Simulation summary

crystal	space group	method	result
Heusler Rh2MnGe	Fm-3m	BLYP	spin contribution to the Rh magnetic moment 0.00 μB; spin contribution to the Mn magnetic moment 3.61 μB
rhodium silicide (Rh2Si)	Pnma, #62	HSE06	spin contribution to the Rh magnetic moment 0.00 μB